Computed values

Calculations on a V_Co^{0} center in manganese cobalt copper antimonide (Mn2CoCuSb2) (space group R3m) (24-atom cell) with GGA-PBE yield a N(E) within ~0.4 eV of E_F of 0.390 states/eV per atom, a spin polarization near the Fermi level of 35.23 %, a M_tot per cell of 32.97 μB and a max. atomic spin moment m_s of 3.826 μB.
Calculations on the Ti-In-Sn compound Ti6InSn (space group P-6m2) with GGA-PBEsol yield a N(E) within ~0.4 eV of E_F of 1.178 states/eV per atom.
With GGA-PBEsol, we obtain for body-centered cubic tungsten a N(E) within ~0.4 eV of E_F of 0.464 states/eV per atom.
With GGA-PBE, we obtain for a V_Ni^{0} center (site 2 of 2) in cobalt nickel silicide (CoNi3Si8) (space group Cmmm) (24-atom cell) a N(E) within ~0.4 eV of E_F of 0.272 states/eV per atom.
With r2SCAN+rVV10, we obtain for a Ni_Pd^{0} center in palladium nickel germanide (PdNiGe) (space group P4/nmm) (24-atom cell) a N(E) within ~0.4 eV of E_F of 0.213 states/eV per atom.
With r²SCAN, we obtain for a vanadium substitutional on Ti in titanium tantalum carbide (TiTaC) (space group Imma) (1 in 8) (remark: doubtful: the average over energy may be far from the value at the Fermi level itself, and can even change the other way) a N(E) within ~0.4 eV of E_F of 0.536 states/eV per atom.
Calculations on a B_Si center in ordered Sn0.25Si0.25Ge0.5 (space group R3m) (14.3% B) with LDA yield a N(E) within ~0.4 eV of E_F of 0.129 states/eV per atom.
Calculations on a V_Si^{0} center (next to 4 C) in Sn2Si3C4Ge (space group P3m1) (40-atom cell) with LDA yield a N(E) within ~0.4 eV of E_F of 0.143 states/eV per atom.
Calculations on a Sn_In center in α′-Ag3In (space group Pm-3m) (1 in 8) with GGA-PBEsol (remark: doubtful) yield a N(E) within ~0.4 eV of E_F of 0.315 states/eV per atom.
Calculations on Co substituting for Ni (site 1 of 5) in Fe3PtNi8 (space group Pmmm) (6.25% Co) with GGA-PBEsol yield a N(E) within ~0.4 eV of E_F of 0.850 states/eV per atom, a spin polarization near the Fermi level of -52.38 %, a M_tot per cell of 29.47 μB and a max. atomic spin moment m_s of 2.900 μB.
Calculations on a V_N^{0} center in GaAlNAs (space group P3m1) (36-atom cell) with LDA yield a N(E) within ~0.4 eV of E_F of 0.203 states/eV per atom.
With r2SCAN+rVV10, we obtain for a S_P center (next to 1 Al, 2 B and 1 P) in AlBP2 (space group C2/m) (1 in 24) a N(E) within ~0.4 eV of E_F of 0.084 states/eV per atom.
With LDA, we obtain for an I_Te center (site 4 of 4) in MoSTe (space group P3m1) (25% I) a N(E) within ~0.4 eV of E_F of 0.250 states/eV per atom.
Calculations on Sn substituting for Mn in InMnO3 (space group P63/mmc) (25% Sn) with GGA-PBE (remark: not the ground state; doubtful) yield a N(E) within ~0.4 eV of E_F of 0.167 states/eV per atom and a spin polarization near the Fermi level of 22.40 %.
With r²SCAN, we obtain for the Y-Th compound YTh3 (space group Pm-3m) a N(E) within ~0.4 eV of E_F of 1.447 states/eV per atom, an isotropic shear modulus μ (Hill approximation) of 34.51 GPa, an E_Hill of 84.50 GPa and a longitudinal acoustic velocity (polycrystalline average) of 3.103 km/s.
Calculations on a neutral Ga vacancy in GaNi2Al (space group Fm-3m) (32-atom cell) with rVV10 yield a N(E) within ~0.4 eV of E_F of 0.491 states/eV per atom.